Computed values

[HSE06] Al2Te2Se(010) surface (space group Imm2), AlTe-terminated, with Se beneath, from the bulk band edges: EA = 3.67 eV
[HSE06] K6Co2O5(111) surface (space group P42/mnm), K2O-terminated, with K beneath, from the bulk band edges: EA = -0.41 eV
[HSE06] Ca3AsBr3 (space group Pm-3m), (310) surface, ending in Br (out of CaAsBr) over half a plane of Ca2Br2, Br (out of CaAsBr) and Ca2Br2, from the bulk band edges: EA = 2.61 eV
[HSE06] C9H7NaO7(111) surface (space group P-1), H-terminated, with H (out of HO), NaC2, O (out of HO) and O beneath, from the bulk band edges: EA = 2.38 eV
[r²SCAN] BaFeN2 (space group Cmce), (010) surface, ending in Fe over 2 N, from the bulk band edges: EA = 3.57 eV
[HSE06] CoSc7Cl12(10-10) surface (space group R-3), Cl-terminated, with Cl, half a plane of Sc2Cl2, ScCl, Cl, ScCl and CoSc beneath, from the bulk band edges: EA = 3.60 eV
[HSE06] K2In2B2P4O16(OH)2 (space group P-1), (011) surface, ending in O over K, from the bulk band edges: EA = 1.84 eV
[r²SCAN] CaCu2F9 (space group P321), (01-11) surface, ending in half a plane of F over F and F, from the bulk band edges (remark: The work function lies outside the usual range, so it may be wrong; The electron affinity lies outside the usual range, so it may be wrong): EA = 8.97 eV